Compound  Symmetry  Case  Functional  Remark  Result
monoclinic Bi2O2Se3Sr2  C2/m, no. 12  substitutional Pb impurity at the Bi site (Pb_Bi)  r2SCAN with HSE06 band edges  -  charge-state transition level (0/-) referenced to the VBM 0.01 eV; charge-state transition level (0/-) under the CBM 1.68 eV
trigonal Br6CaLiY  P-31c, no. 163  Ca-on-Li antisite defect (Ca_Li), in the growth that favours it most  r2SCAN+rVV10 with HSE06 band edges  further charges may be stable  defect formation enthalpy with the Fermi energy at midgap -0.91 eV
monoclinic Ga2InSb3  Cc, no. 9  Sb-on-Ga antisite defect (Sb_Ga), site 4a at 0.0 0.42 -0.0, in the growth that favours it most  r2SCAN+rVV10 with HSE06 band edges  -  defect formation energy of the +2 charge state for E_F at the valence band edge 0.89 eV; defect formation energy of the +1 charge state for E_F at the valence band edge 1.23 eV; defect formation energy of the 0 charge state for E_F at the valence band edge 1.82 eV; defect formation energy of the -1 charge state for E_F at the valence band edge 3.09 eV
cubic Se7TeZn8  F-43m, no. 216  (110) slab, terminated by Zn4TeSe3 over Zn4Se4, from the bulk band edges  r²SCAN  -  electron affinity χ 4.2 eV